Calculated properties

Q: What does DFT (PBEsol) give for the (110) surface of ZrTaSi4 [F222] (6.4 Å film)?
A: The N(E) within ~0.2 eV of E_F is 0.581 states/eV per atom.